Computed values

formula & method & remark & result \\
\hline
surface reaction AlHF₂_ads → AlHF_ads + F_ads on single-crystal Mo(110) & harmonic transition-state theory on r2SCAN+rVV10//rev-vdW-DF2 & the same calculation in rev-vdW-DF2 missed its lab check on barriers; a bond is so stretched that an adsorbate may be little more than its pieces & decadic logarithm of the forward rate coefficient in s⁻¹ at 200 °C 7.0; decadic logarithm of the forward rate coefficient in s⁻¹ at 300 °C 8.1; decadic logarithm of the forward rate coefficient in s⁻¹ at 400 °C 8.9 \\
surface reaction Al(CH₃)F₂_ads → Al(CH₃)F_ads + F_ads on single-crystal Ru(0001) & harmonic transition-state theory on rev-vdW-DF2 & this method missed its lab check on barriers & decadic logarithm of the forward rate coefficient in s⁻¹ at 200 °C 3.5; decadic logarithm of the forward rate coefficient in s⁻¹ at 300 °C 5.3; decadic logarithm of the forward rate coefficient in s⁻¹ at 400 °C 6.5; log10 of the backward rate constant in site⁻¹ s⁻¹ at 300 °C and unit coverages 10.8; reactive sticking coefficient at 300 °C (log10) -0.2 \\